Calculated properties

Within r²SCAN, tetragonal (P42/nmc) ZrO2 with Ti on 18.8% of the cation sites (stress-free, one quasi-random Zr26Ti6O64 cell) (remark: not checked against measurements; the tetragonal cell is distorted, and is tetragonal only on average) is found to have a shortest edge of the pseudocubic cell of 5.052 Å, a middle edge of the pseudocubic cell of 5.055 Å and a longest edge of the pseudocubic cell of 5.271 Å. Ba-doped tetragonal (P42/nmc) HfO2 with Ba on 3.12% of cation sites and compensating vacancies on 1.56% of O sites (clamped to the polar phase's (111) plane at +3% biaxial strain, in its own lowest orientation, one quasi-random Hf31BaO63 cell) was studied in r²SCAN (remark: not checked against measurements; the tetragonal cell is distorted, and is tetragonal only on average), where its shortest edge of the pseudocubic cell equals 5.136 Å, its middle edge of the pseudocubic cell equals 5.160 Å and its longest edge of the pseudocubic cell equals 5.248 Å. Within GGA-PBEsol, monoclinic (P21/c) Hf0.5Zr0.5O2 with Sn on 6.25% of the cation sites and uncompensated vacancies on 3.12% of the O sites (stress-free, one quasi-random Hf15Zr15Sn2O62 cell) (remark: not checked against measurements) is found to have a shortest edge of the pseudocubic cell of 5.089 Å, a middle edge of the pseudocubic cell of 5.191 Å and a longest edge of the pseudocubic cell of 5.289 Å. Sc-doped monoclinic Hf0.25Zr0.75O2 (P21/c) with Sc on 6.25% of cation sites and charge-compensating vacancies on 1.56% of O sites (stress-free, one quasi-random Zr23Hf7Sc2O63 cell) was studied in r2SCAN+rVV10 (remark: not checked against measurements), where its shortest edge of the pseudocubic cell equals 5.127 Å, its middle edge of the pseudocubic cell equals 5.209 Å and its longest edge of the pseudocubic cell equals 5.285 Å. non-polar orthorhombic (Pbcn) HfO2 with uncompensated vacancies on 4.69% of the O sites (stress-free, Hf32O61 cell) was studied in r²SCAN (remark: not checked against measurements), where its shortest edge of the pseudocubic cell equals 4.928 Å, its middle edge of the pseudocubic cell equals 5.191 Å and its longest edge of the pseudocubic cell equals 5.685 Å. Within r²SCAN, the P42/nmc tetragonal modification of HfO2 (clamped to the polar phase's (001) plane at -3% biaxial strain, in its own lowest orientation) (remark: not checked against measurements) is found to have a shortest edge of the pseudocubic cell of 4.879 Å, a middle edge of the pseudocubic cell of 5.089 Å and a longest edge of the pseudocubic cell of 5.248 Å. Within r2SCAN+rVV10, cerium-doped ZrO2, monoclinic P21/c polymorph, 6.25% cation-site doping (clamped to the polar phase's (001) plane at 0% biaxial strain, in its own lowest orientation, one quasi-random Zr30Ce2O64 cell) (remark: not checked against measurements) is found to have a shortest edge of the pseudocubic cell of 5.088 Å, a middle edge of the pseudocubic cell of 5.289 Å and a longest edge of the pseudocubic cell of 5.297 Å. Ba-doped tetragonal (P42/nmc) Hf0.5Zr0.5O2 with Ba on 3.12% of cation sites and compensating vacancies on 1.56% of O sites (stress-free, one quasi-random Zr16Hf15BaO63 cell) was studied in r2SCAN+rVV10 (remark: not checked against measurements; the tetragonal cell is distorted, and is tetragonal only on average), where its shortest edge of the pseudocubic cell equals 5.110 Å, its middle edge of the pseudocubic cell equals 5.112 Å and its longest edge of the pseudocubic cell equals 5.152 Å.